formula & case & method & remark & result \\
\hline
a-HfO2 with a surface OH coverage of 6.7 per nm² & reaction CHO2* + H2O → HCOOH + OH* at a full inhibitor layer of HCOOH (bound by HCOOH + OH* → CHO2* + H2O; 6.7 per nm²), slab cell with a surface area of 1.19 nm² & r2SCAN+rVV10 & an unconfirmed saddle; one patch of a glass that a learned potential made & d_TS(H–O) of the bond formed in the reaction 1.03 angstrom; d_TS(O–Hf) of the bond formed in the reaction 2.31 angstrom; d_TS(O–H) of the bond cleaved in the reaction 1.60 angstrom; smallest of the 3 scissile oxygen–hafnium bond distances at the transition state 2.16 angstrom; longest of the 3 scissile O–Hf bond lengths in the TS geometry 4.30 angstrom; lower bound on the imaginary frequency of the transition state 77 cm⁻¹ \\
distorted bare cubic TaN(100) surface & reaction C4H10O3P* + H2O → BuPO3H2 + OH* at a full inhibitor layer of butylphosphonic acid (bound by BuPO3H2 → PC4H10O3* + ½ H2; 5.2 per nm²), slab cell with a surface area of 1.54 nm² & r2SCAN+rVV10 & the ideal slab's distortion is peculiar to this cell; the reference surface relaxed to a lower form & d_TS(H–O) of the bond formed in the reaction 1.01 angstrom; d_TS(O–H) of the bond cleaved in the reaction 1.62 angstrom; O-Ta interatomic distance at the TS geometry (shorter of two bonds broken in the reaction) 2.21 angstrom; oxygen–tantalum distance in the transition state for the longer of the two such bonds broken in the reaction 3.97 angstrom; lower bound on the imaginary frequency of the transition state 122 cm⁻¹; zero-point correction to the TS energy referenced to the separated reactants 0.07 eV \\